When CaAuF₇ in No. 2 is calculated with GGA-PBE, the density is 4.74 g/cm^3, the decomposition energy ΔEd (compound minus competing phases) is -6 meV per atom and the cohesive energy is 3.36 eV per atom. We ran r2SCAN+rVV10 on Li2La2Ti3O10 in I4/mmm and found that its bulk modulus B is 131 GPa. When caesium tantalate in No. 221 is calculated with r2SCANh, the net magnetic moment μ is 0.00 Bohr magnetons per atom. We ran r²SCAN on MnPtAs in Pmmn and found that its enthalpy of formation is -0.36 eV per atom. Measurements on K2SiF6 (Fm-3m) find a formation enthalpy of -2956 kJ/mol, or -3.4041 eV/atom (298 K). We ran HSE06 on demartinite (K2SiF6) in P63mc and found that its enthalpy of formation is -3.29 eV per atom. When Sr₂CrTcO₆ in No. 12 is calculated with r2SCAN+U, the enthalpy of formation is -2.63 eV per atom. We ran r2SCAN+U on Co₃VO₆ in No. 146 and found that its atomic volume is 9.7 Å^3/atom. We ran r²SCAN on Ce₂AsO₂ in No. 194 and found that its atomic volume is 19.1 Å^3/atom. We ran r²SCAN on La₅Cr₃Tc₃O₁₈ in No. 143 and found that its net magnetic moment μ is 0.00 Bohr magnetons per atom. We ran HSE06 on Li₂ZnTiO₄ in No. 82 and found that its net magnetic moment μ is 0.00 Bohr magnetons per atom. We ran r2SCAN+rVV10 on Ge₂W₅As₂Te₁₀ in No. 187 and found that its density is 8.56 g/cm^3, its decomposition energy ΔEd (compound minus competing phases) is 45 meV per atom and its cohesive energy is 4.34 eV per atom. We ran r²SCAN on LiYO2 in R-3m and found that its computed smallest direct gap is 5.50 eV. When Ni₆GaP₂ in No. 189 is calculated with r²SCAN, the enthalpy of formation is -0.42 eV per atom. When Cu₃CoO₆ in No. 146 is calculated with r2SCAN+U, the maximum on-site magnetic moment is 0.93 μB and the μ0M is 0.25 T. As measured, BaO (NaCl type, Fm-3m) has a smallest direct gap of 3.98 eV (single crystal, 2 K, direct gap at X point). When barium monoxide in No. 129 is calculated with HSE06, the computed smallest direct gap is 4.90 eV. When YCu₆O₈Cl in No. 225 is calculated with r²SCAN, the average binding energy of interstitial Li is 2.32 eV per atom, the volume increase of the Li-filled structure relative to the unfilled host is 11.1 %, the average open-circuit voltage (OCV) for Li insertion is 2.32 V, the inserted Li per f.u. is 2 and the energy above competing phases after full Li insertion is 53 meV per atom.